Computed values

[DFT (r2SCAN)] Co₇Ti₄Si₄(210) surface [#215]: E_surf = 2.60 J/m2
[DFT (r2SCAN)] Ta3NbSi2 [Cmmm], (130) surface: E_surf = 2.73 J/m2
[DFT (r2SCAN)] Ta₃O₆N(100) surface [#205]: E_surf = 0.78 J/m2
[DFT (r2SCAN)] HfLu₃N₄(01-18) surface [#166]: E_surf = 1.43 J/m2
[DFT-PBEsol] BeW₄B₄(101) surface [#63]: E_surf = 2.73 J/m2
[r²SCAN+rVV10] InKTe₂(211) surface [#140]: E_surf = 0.37 J/m2
[DFT (r2SCAN)] InGaN2 [P-4m2], (101) surface (remark: may be polar): E_surf = 1.82 J/m2
[DFT (r2SCAN)] MgCdSn2As4 [I-4], (101) surface (remark: may be polar): E_surf = 0.73 J/m2
[DFT (r2SCAN)] ReNb₃₅N₁₈(201) surface [#8]: E_surf = 2.77 J/m2
[DFT (r2SCAN)] ordered Zr₀.₅Ti₀.₅N(10-10) surface [#194]: E_surf = 2.06 J/m2
[DFT (r2SCAN)] Mo₈Al₃N₁₆(001) surface [#10]: E_surf = 1.04 J/m2
[DFT (r2SCAN)] Sc6UN8 [Fm-3m], (100) surface: E_surf = 1.01 J/m2
[r²SCAN+rVV10] WC-type ZrS [P-6m2], (20-21) surface: E_surf = 1.98 J/m2
[DFT (r2SCAN)] RuMg₂O₄(110) surface [#91]: E_surf = 1.42 J/m2
[DFT (r2SCAN)] Ti₉N₇(113) surface [#2]: E_surf = 1.68 J/m2
[r²SCAN+rVV10] RhIr2S4 [C2/m], (100) surface: E_surf = 0.99 J/m2
[DFT (r2SCAN)] NiHfSi(013) surface [#62], spin-unpolarized: E_surf = 2.33 J/m2
[DFT (r2SCAN)] Cu₃La₃Sb₄(411) surface [#220] (remark: may be polar): E_surf = 1.07 J/m2
[DFT (r2SCAN)] Al₂OsFeTa₂(111) surface [#63]: E_surf = 2.57 J/m2
[DFT (r2SCAN)] AlFe₃Ti₃Sb₃(021) surface [#44], spin-unpolarized (remark: may be polar): E_surf = 1.62 J/m2
[DFT (r2SCAN)] Mn₅Si(100) surface [#12]: E_surf = 1.85 J/m2
[DFT (r2SCAN)] FeMnTi₂(211) surface [#225]: E_surf = 2.20 J/m2
[r²SCAN+rVV10] Bi₂Ba₉Te₆(11-1) surface [#14] (remark: may be polar): E_surf = 0.48 J/m2
[DFT (r2SCAN)] KNbTeO6 [P312], (0001) surface (remark: may be polar): E_surf = 0.84 J/m2
[DFT (r2SCAN)] Zr7Nb6N15 [C2/m], (101) surface: E_surf = 1.65 J/m2
[DFT (r2SCAN)] Cs₈N₂₂O₂(111) surface [#25]: E_surf = 0.21 J/m2
[r²SCAN+rVV10] Ta3Ru8Al3Sn2 [R-3m], (0001) surface: E_surf = 2.50 J/m2
[DFT (r2SCAN)] Co₂Fe₃B₂(131) surface [#65]: E_surf = 2.62 J/m2
[DFT (r2SCAN)] AlPt₅Y(001) surface [#123]: E_surf = 1.78 J/m2
[DFT (r2SCAN)] Cd₂GeS₄(112) surface [#82]: E_surf = 0.52 J/m2
[DFT-PBEsol] PbGaPt₄Y₂(10-10) surface [#164]: E_surf = 1.24 J/m2
[DFT (r2SCAN)] Tc₂Ti₁₃Hf₂Ca₁₅O₄₈(001) surface [#1]: E_surf = 1.26 J/m2